Computed values

formula  space group  theory  result
Ba2ScGaO5  Imma  r2SCAN meta-GGA  electrons per atom (filled shells, Ba 5p) 5.9; band centre from the valence band top (filled shells, Ba 5p) -10.61 eV; electrons per atom (filled shells, Sc 3d) 1.2; band centre from the valence band top (filled shells, Sc 3d) -2.00 eV; electrons per atom (filled shells, Ga 4s) 0.5; band centre from the valence band top (filled shells, Ga 4s) -5.82 eV
Y2Ni4CuAs3  #115  r2SCAN meta-GGA  electrons per atom (filled shells, As 4s) 1.6; band centre from the Fermi level (filled shells, As 4s) -12.27 eV; electrons per atom (filled shells, As 4p) 3.9; band centre from the Fermi level (filled shells, As 4p) -4.53 eV
BiGeTe3  P21/m  r²SCAN+rVV10  electrons per atom (filled shells, Te 5s) 1.8; band centre from the Fermi level (filled shells, Te 5s) -10.85 eV; electrons per atom (filled shells, Te 5p) 4.2; band centre from the Fermi level (filled shells, Te 5p) -2.37 eV
Sr2ZnIn4Ga3  #115  r2SCAN meta-GGA  electrons per atom (filled shells, Zn 3d) 10; band centre from the Fermi level (filled shells, Zn 3d) -7.56 eV; electrons per atom (filled shells, In 5s) 1.1; band centre from the Fermi level (filled shells, In 5s) -5.96 eV; electrons per atom (filled shells, In 5p) 2.4; band centre from the Fermi level (filled shells, In 5p) -3.14 eV
YZrPt  #62  r2SCAN meta-GGA  electrons per atom (filled shells, Y 4d) 2.0; band centre from the Fermi level (filled shells, Y 4d) -2.01 eV; electrons per atom (filled shells, Zr 4d) 3.1; band centre from the Fermi level (filled shells, Zr 4d) -2.10 eV; electrons per atom (filled shells, Pt 5d) 8.8; band centre from the Fermi level (filled shells, Pt 5d) -3.97 eV
C16H8O3  #2  r²SCAN+rVV10  electrons per atom (filled shells, C 2p) 2.7; band centre from the valence band top (filled shells, C 2p) -4.92 eV; electrons per atom (filled shells, H 1s) 0.7; band centre from the valence band top (filled shells, H 1s) -5.84 eV; electrons per atom (filled shells, O 2p) 4.4; band centre from the valence band top (filled shells, O 2p) -4.40 eV
Y6MnBi2  #189  r²SCAN+rVV10  electrons per atom (filled shells, Y 4d) 2.1; band centre from the Fermi level (filled shells, Y 4d) -1.69 eV; electrons per atom (filled shells, Mn 3d) 5.5; band centre from the Fermi level (filled shells, Mn 3d) -3.20 eV; electrons per atom (filled shells, Bi 6s) 1.6; band centre from the Fermi level (filled shells, Bi 6s) -11.56 eV
elpasolite Cs2NaLaF6  -  r2SCAN meta-GGA  electrons per atom (filled shells, Cs 5p) 5.9; band centre from the valence band top (filled shells, Cs 5p) -4.62 eV; electrons per atom (filled shells, La 5d) 1.0; band centre from the valence band top (filled shells, La 5d) -1.34 eV; electrons per atom (filled shells, La 4f) 0.2; band centre from the valence band top (filled shells, La 4f) -0.48 eV
AlTa4Se8  #216  r2SCAN meta-GGA  electrons per atom (filled shells, Al 3p) 1.6; electrons per atom (filled shells, Ta 5d) 3.9; band centre from the Fermi level (filled shells, Ta 5d) -3.26 eV; electrons per atom (filled shells, Se 4p) 4.5; band centre from the Fermi level (filled shells, Se 4p) -4.09 eV
ordered Ni3Sn0.75Ge0.25  #123  r2SCAN meta-GGA  electrons per atom (filled shells, Ni 3d) 8.9; band centre from the Fermi level (filled shells, Ni 3d) -1.83 eV; electrons per atom (filled shells, Sn 5s) 1.5; band centre from the Fermi level (filled shells, Sn 5s) -8.55 eV; electrons per atom (filled shells, Sn 5p) 2.9; band centre from the Fermi level (filled shells, Sn 5p) -4.60 eV
ZrTaO4  P21/c  r2SCAN meta-GGA  electrons per atom (filled shells, Zr 4d) 1.8; band centre from the Fermi level (filled shells, Zr 4d) -6.65 eV; electrons per atom (filled shells, Ta 5d) 2.5; band centre from the Fermi level (filled shells, Ta 5d) -6.47 eV; electrons per atom (filled shells, O 2p) 4.9; band centre from the Fermi level (filled shells, O 2p) -6.63 eV
NaCuCd2F8  #65  r2SCAN meta-GGA  electrons per atom (filled shells, Cu 3d) 8.7; band centre from the valence band top (filled shells, Cu 3d) -3.20 eV; electrons per atom (filled shells, Cd 4d) 9.9; band centre from the valence band top (filled shells, Cd 4d) -4.79 eV; electrons per atom (filled shells, F 2p) 5.7; band centre from the valence band top (filled shells, F 2p) -1.85 eV